Computed values

At the DFT (LDA) level, Cu1 Ti1 W1 (space group P4/nmm, No. 129) (+2.4% biaxial strain in the (110) plane) shows a density of electronic states g(E) within roughly 0.2 eV on either side of the Fermi level of 0.558 states/eV per atom.

According to DFT-PBEsol, Au3 Li1 Y4 (space group P4/mmm, No. 123) (-1.2% biaxial strain in the (001) plane) has a min. optical phonon freq. at Γ (imag. as negative) of 39.83 cm^-1.